Simulation summary

Compound	Space group	Theory	Remark	E_mix (ref. PbSe and GeSe, both P63/mmc) [meV atom⁻¹]
Pb5GeSe6	P-62m	HSE12s	doubtful: the cell and its end members may not have kept one structure	14.47